Computed values

compound	symmetry	system	theory	remark	result
gas-phase dissociative electron attachment e⁻ + Sn(CH2SiMe3)Cl3 → SnCl3 + CH2SiMe3⁻	-	-	B2GP-PLYP-D3(BJ)//ωB97X-D3(BJ)	not checked against measurements	thermochemical onset at 0 K 2.25 eV
atomic P overlayer on the Al-terminated (001) plane of theta-phase CuAl₂	-	slab cell with a surface area of 1.46 nm²	r2SCAN+rVV10//rev-vdW-DF2	not checked against measurements	average formation energy per adsorbate at a coverage of 0.7 nm⁻², relative to gas-phase PH₃ and H₂ -1.51 eV
gaseous SiMe3(OAc)	-	name: (acetato)trimethylsilane	PBE0-D3(BJ)//ωB97X-D3(BJ)	not checked against measurements	VIE 9.78 eV; IE_ad 8.82 eV
gas-phase dissociative electron attachment e⁻ + SiH3(tBu) → SiH3 + tBu⁻	-	-	CCSD(T)//ωB97X-D3(BJ)	not checked against measurements	thermochemical onset at 0 K 3.39 eV
gaseous GaCl3(PMe3)	-	name: trichloro(trimethylphosphine)gallium	binary-encounter-Bethe (BEB) theory on Hartree-Fock orbitals with an ωB97M-V threshold	not checked against measurements	total EI cross section (70 eV) 23.1 Å²; total EI cross section (100 eV) 22.4 Å²; total EI cross section (200 eV) 17.6 Å²; total EI cross section (500 eV) 10.4 Å²; total EI cross section (1000 eV) 6.33 Å²
polar orthorhombic (Pca21) Hf0.5Zr0.5O2 with Ho on 6.25% of the cation sites and compensating vacancies on 1.56% of the O sites	-	stress-free, one quasi-random Hf15Zr15Ho2O63 cell	r2SCAN+rVV10	-	average volume per cation 33.85 Å3; mean polar shift of the anions from ideal fluorite positions 0.273 angstrom
atomic oxygen adsorbed as a layer on Co/Si-terminated CoSi₂(110)	-	slab cell with a surface area of 1.21 nm²	harmonic free energies on optB88-vdW//rev-vdW-DF2	not checked against measurements; rough, and ignores reactions; a lower bound, as no denser layer was counted	θ_eq(200 °C, 10 Pa O₂) 19.8 per nm²; θ_eq(300 °C, 10 Pa O₂) 19.8 per nm²; θ_eq(400 °C, 10 Pa O₂) 19.8 per nm²
Pca2₁ Hf₀.₅Zr₀.₅O₂ with 6.25% Mn on cation sites, compensated by vacancies on 3.12% of O sites	-	0 GPa, one Hf₁₅Zr₁₅Mn₂O₆₂ quasirandom supercell, spatially uniform +P to −P switching, cross-plane oxygen motion through Pbcm	r2SCAN+rVV10	-	mean anion–cation relative displacement 0.697 angstrom; average dynamical charge per anion along the switching path -1.99 e
Ni₂TiIn	Fm3̄m	at the r2SCAN equilibrium geometry	LAK	the lattice has imaginary phonons at 295 K in one or more functionals	average carrier speed at the Fermi level 3.24 ×10⁵ m/s
gaseous InCl3(NHMe2)	-	name: trichloro(dimethylamine)indium	r2SCAN-D4//ωB97X-D3(BJ)	not checked against measurements	VIE 10.05 eV; adiabatic ionisation energy (cation relaxes to weakly associated fragments) 8.95 eV; electron affinity (adiabatic) 1.49 eV; E(neutral) − E(anion) at the anion's equilibrium geometry 2.64 eV
Pca2₁ ZrO₂ with 6.25% Dy on cation sites, compensated by vacancies on 1.56% of O sites	-	stress-free, Zr₃₀Dy₂O₆₃ SQS supercell, one configuration	r2SCAN+rVV10	-	effective coordination number of dysprosium 6.4; average bond distance of Dy to its bonded neighbors 2.273 angstrom; effective coordination number of zirconium 6.6; average bond distance of Zr to its bonded neighbors 2.144 angstrom; effective coordination number of oxygen 3.4; average bond distance of O to its bonded neighbors 2.148 angstrom
pristine Mo(110)	-	ordered monolayer of the phosphonic acid C6H6F9O3P (R-PO(OH)2 → RPO3H* + ½ H2, R = 1H,1H,2H,2H-perfluorohexyl), molecules packed at 3.58 per nm², 1 to a cell	BEEF-vdW on rev-vdW-DF2 geometries	this kind of calculation missed its lab check; such changes were mostly too negative	work function change upon coating -0.02 eV
tetragonal (P42/nmc) ZrO2 with Mo on 6.25% of the cation sites and compensating vacancies on 3.12% of the cation sites	-	stress-free, one quasi-random Zr29Mo2O64 cell	HSE06 on r2SCAN+rVV10 geometries	not checked against measurements	highest occupied state relative to that of the ferroelectric Pca2_1 phase (anion alignment) -0.13 eV; conduction-band-minimum shift from the polar Pca21 phase's value, anion-aligned 0.15 eV
H interstitial in amorphous In₂O₃	-	electron chemical potential at the CBM, ½H₂ as the reservoir	DFT-r2SCAN	a learned potential made the glass; not checked against measurements	formation energy spread (1σ) over sites at charge +1 0.25 eV; SD over sites of the formation energy E_f in the -1 charge state (non-hydride configurations excluded at -1) 0.29 eV
Mg₃In	P6₃/mmc	at the r2SCAN equilibrium geometry	r2SCAN+SOC + Boltzmann transport with a constant relaxation time	the same calculation in r2SCAN missed its lab check on Hall coefficients for a constant mean free path; the mean Hall coefficient's sign depends on the scattering that is assumed	low-field Hall coefficient R_0 for H ∥ a at T = 295 K 0.034 ×10⁻¹⁰ m³/C; low-field ordinary Hall coefficient R_H at 295 K for B ∥ c -0.351 ×10⁻¹⁰ m³/C; ordinary R_H at 295 K (low-field limit, directional average, negative if electron-like) -0.094 ×10⁻¹⁰ m³/C
TiSi₂	Fddd	point defect Clᵢ, host Si forced off its site and replaced there by Cl, exposed to 1 bar HCl + 1 bar H₂, compound formation suppressed	RPBE on rescaled r2SCAN geometries	not checked against measurements	log10 of the equilibrium concentration of dissolved Cl in atoms per host atom at 100 °C -69.4; log10 of the equilibrium concentration of dissolved Cl in atoms per host atom at 400 °C -40.7; log10 of the equilibrium concentration of dissolved Cl in atoms per host atom at 800 °C -27.3
bare W(110) surface	-	tricarbonyl(cycloheptatriene)molybdenum adsorbed on a full inhibitor layer of (dimethylamino)trimethylsilane (bound by SiMe3(NMe2) → SiC5H14N* + ½ H2; 2.0 per nm²), in-plane cell area 1.48 nm²	transition-state theory on optB88-vdW//r2SCAN+rVV10	not checked against measurements; with estimated vibrations	molecular desorption activation energy from the local Arrhenius slope at 250 °C 0.69 eV; base-10 logarithm of the rate constant for desorption of the intact molecule in s⁻¹ at 150 °C 9.7; base-10 logarithm of the rate constant for desorption of the intact molecule in s⁻¹ at 250 °C 11.3; base-10 logarithm of the rate constant for desorption of the intact molecule in s⁻¹ at 350 °C 12.4
GaAs	-	Si_Ga-V_Ga pair, charge -2, atom: As with 1 Si at 2.36 Å and 2 Ga at 2.46 Å, 2.3 Å from the defect	DFT-r2SCAN	-	QTAIM atomic charge of As in the ground state -0.58 e; shift in the QTAIM atomic charge of As from its value in the defect-free crystal 0.09 e
gas-phase reaction W(OMe)6 → WH(OMe)5 + HCHO	-	-	PBE0-D3(BJ)	-	modulus of the imaginary harmonic frequency of the transition structure 168 cm^-1; d_TS(C-H), breaking bond 1.704 angstrom; d_TS(W-O), breaking bond 2.973 angstrom; length of the incipient W-H bond at the first-order saddle point 1.757 angstrom
stack of α-In2Se3-type In2S3 (fourfold side down), α-In2Se3-type In2S3 (fourfold side down) and α-In2Se3-type In2S3 (fourfold side up) (bottom to top) in AbBcA BaAcB AcBbA stacking	-	stacking order: bottom → top, anions: uppercase	rev-vdW-DF2	not checked against measurements; rough, as the gap is nearly or fully closed	mean on-site electrostatic potential of layer 2 with respect to that of layer 1 (layers labeled from the bottom) -1122.4 mV; mean on-site electrostatic potential of layer 3 with respect to that of layer 2 (layers labeled from the bottom) 82.2 mV
first transition state in the aqueous cleavage of the Si-Cl bond of SiCl(OH)2-Cl by water (helped by HF)	-	3 further explicit waters, etchant at 1 mol/L, associative path; at this point: Si-O forms	ωB97M-V/SMD//B3LYP-D4	-	WBI(Si–Cl_leaving) 0.80; IAO atomic charge at the Si centre 1.59 e; leaving-chlorine IAO charge -0.39 e; WBI of the forming Si–O bond 0.24
gaseous AlCl3(NHMe2)⁺	-	doublet, in loosely held pieces, cation of: trichloro(dimethylamine)aluminium	ωB97X-D3(BJ)	-	Al-Cl distance (min.) 2.036 angstrom; Al–N separation 4.122 angstrom
Cu	Fm3̄m	(111) coherent twin boundary, normal strain of +3% across the plane (positive = tensile), σ_⊥ held at the resulting value and its work included	DFT-r2SCAN	rough	normal displacement across the fault (positive for expansion) 0.00 angstrom
hydrogen-free a-SiOC containing 9 at.% carbon (Si₄₂C₁₀O₆₄ cell)	-	one Xe atom, static geometry at the minimum-energy site of one simulation cell, centre 3.45 Å from the closest atom of the guest-free glass, closest contact Xe···O = 3.46 Å	r2SCAN+rVV10	the glass is a bond-switching model	net charge on the Xe atom by Bader partitioning 0.04 e; max. glass-atom displacement 0.12 angstrom; strain energy stored in the glass 0.00 eV
gas-phase dissociation MnCp(OH) → Mn(OH) + Cp	-	-	PBE0-D3(BJ)//ωB97X-D3(BJ)	not checked against measurements	energy required to break the bond at T = 0 K 3.18 eV
OH-covered Cu₂O(100) (5.6 bridging OH per nm²), a model for native Cu oxide	-	reaction O-[C4H12NSi]* + Ru(EtCp)2 → O-Ru(EtCp)* + [C4H12NSi]EtCp (Ru(EtCp)2 = bis(ethylcyclopentadienyl)ruthenium) at a full inhibitor layer of bis(dimethylamino)dimethylsilane (bound by SiMe2(NMe2)2 + H* → SiC4H12N* + C2H7N; 1.4 per nm²), less one molecule per cell,, 1.43 nm² surface unit cell, gas-phase pressure of 10 Pa	transition-state theory on HSE06-D3(BJ)//r2SCAN+rVV10	not checked against measurements; from a constrained structure, not a true saddle; the final products' energy is unknown; with estimated vibrations	log10 of the net turnover frequency in s⁻¹ at 150 °C, neglecting competing reactions -47.3; log10 of the net turnover frequency in s⁻¹ at 250 °C, neglecting competing reactions -37.0; log10 of the net turnover frequency in s⁻¹ at 350 °C, neglecting competing reactions -31.2
fluorite-type AuGa₂	-	no grain boundaries, completely diffuse surface scattering, orientation average	PBEsol + a Boltzmann size-effect model	not checked against measurements; its bulk resistivity comes from a calculation that missed its lab check	resistivity of a 5 nm wide square wire at 295 K 29.9 μΩ-cm; resistivity of a 10 nm wide square wire at 295 K 19.6 μΩ-cm; resistivity of a 20 nm wide square wire at 295 K 14.4 μΩ-cm; resistivity of a 50 nm wide square wire at 295 K 11.3 μΩ-cm
amorphous Si₃N₄ with surface densities of 4.3 NH₂ and 4.3 NH per nm²	-	reaction N-H* + MoO2Cl2 → N-MoO2Cl* + HCl at a full inhibitor layer of CF3COOH (bound by CF3COOH + NH2* → C2O2F3* + NH3; 3.4 per nm²), less one molecule per cell,, in-plane cell area 1.16 nm²	rev-vdW-DF2//r2SCAN+rVV10	not checked against measurements; its edge-sharing tetrahedra may be unusually reactive; one patch of a glass that a learned potential made; the slab has a lower form	transition-state energy referenced to the reactants at infinite separation 0.33 eV; E_a from the adsorbed state 1.11 eV; reaction energy from the separated reactants to the adsorbed products 0.32 eV; reaction energy including product desorption, relative to the separated reactants 0.33 eV
vacancy-compensated Zn-substituted B1-Al₀.₇₅Sc₀.₂₅N (dopant cation fraction 18.8%, 6.25% of N sites empty)	-	stress-free, Al₂₇Sc₁₂Zn₉N₄₅ SQS supercell, one configuration	DFT (LDA)	not checked against measurements	a lattice parameter 4.188 angstrom
TaSi2	P6222	0.2 at.% excess Ta	PBEsol + dilute-defect thermodynamics	the same calculation in r2SCAN missed its lab check on diffusion in compounds; a lower path may exist	E_a,eff for V_Ta-mediated diffusion along [001] at 300 °C (formation + migration) 9.28 eV; apparent c-axis diffusion activation energy at 300 °C, Si antisite–vacancy complex mechanism, formation plus migration 14.51 eV; Q_2V,eff (∥ c, 300 °C), E_f,2V + E_m,2V 7.93 eV; effective diffusion activation energy, interstitial Ta, c direction, 300 °C, including formation and migration contributions 5.66 eV
LiF (bulk)	Fm-3m	etch reaction LiF(s) + 2 PMe3(g) → LiF(PMe3)2(g)	rev-vdW-DF2//r2SCAN+rVV10	only r2SCAN+rVV10 has a lab check's verdict	overall reaction energy, normalized per atom removed 1.47 eV
amorphous In-Ga-Zn oxide (In:Ga:Zn = 1:1:2)	-	In atom (bonded to 5 O; 3.95 Å from the defect) at interstitial H (charge -1; as a hydroxyl; nearest metals Zn at 2.3 Å, Zn at 2.4 Å, In at 2.5 Å, Ga at 2.6 Å and Ga at 2.8 Å)	DFT-r2SCAN	such values missed their lab check, which had only other elements; a learned potential made the glass; it may ionize in a larger cell; metals trap two of the electrons, and in HSE06 such forms are almost never as stable as charge +1; the sign means little, as η is near 1	¹¹⁵In quadrupolar coupling constant C_Q -134 MHz; electric field gradient asymmetry parameter 0.97